DFT results

With revPBE+D3(BJ), we obtain for Ga$_3$Al$_4$P$_7$ [R3m] (R3m ordered phase, 14% dissimilar pairs) (remark: doubtful: it includes the strain energy of another functional's geometry) an energy relative to the R3m order with 43% unlike pairs of -0.792 meV/atom.

Calculations on In2Ga2AlAs5 [R3m] (R3m order with 29% unlike pairs) with revPBE+D3(BJ) (remark: doubtful: it includes the strain energy of another functional's geometry) yield an energy relative to the R3m order with 43% unlike pairs of -1.832 meV/atom.